Computed values

- cubic V3Sb(100)/cubic Ni3Ge(110) interface, fit 3: r2SCAN+rVV10 work of interfacial separation 4.78 J/m2, closest atomic contact across the interface 2.31 Å, contact potential difference V_CPD -0.821 eV